First-principles data

Calculations on TiSc₂SiO₇ (Cm) with PBE yield a shortest distance between two atoms of 1.635 Å. With PBEsol, we obtain for CdSbS₂Br (C2/m) a shortest distance between two atoms of 2.507 Å. With PBE, we obtain for SnGeS2 (Cm) a shortest distance between two atoms of 2.546 Å. With PBEsol, we obtain for the scandium indium nitride Sc₅InN₆ (C2/m) a shortest distance between two atoms of 2.186 Å. Calculations on Pb3CdTe4 (C2/m) with PBEsol yield a shortest distance between two atoms of 3.033 Å. Calculations on the tungsten molybdenum indium arsenide WMoIn₂As₂ (C2/m) with PBEsol yield a shortest distance between two atoms of 2.649 Å. Calculations on MoW₂SiGe₅ (C2) with PBEsol yield a shortest distance between two atoms of 2.596 Å. Calculations on ordered Hf₀.₅Ti₀.₅O₂ (C2/m) with PBEsol yield a shortest distance between two atoms of 1.927 Å. Calculations on Ga₂GeSiO₇ (Cm) with PBEsol yield a shortest distance between two atoms of 1.592 Å. Calculations on TiGe₂O₆ (C2/c) with PBEsol yield a shortest distance between two atoms of 1.760 Å. With PBEsol, we obtain for ordered TiGe₀.₅Si₁.₅ (P2/c) a shortest distance between two atoms of 2.538 Å. Calculations on Sb₂BiBrI₂ (P2₁) with PBE yield a shortest distance between two atoms of 2.938 Å.